First-principles data

Task: estimate the HSE06 result for a complex of Li in an interstitial position and a Sn substitutional on Hf in monoclinic hafnium(IV) oxide (total spin moment of 1 μB in the 0 charge state and 0 μB in the -1 charge state, with a metastable structure in the 0 charge state) (remark: one charge is never the lowest (negative U); such energies were too low in their lab check).
Answer: vertical emission energy for radiative electron capture at charge state 0 0.57 eV and E_opt (vertical), electron photoionization to the conduction band from charge -1 2.87 eV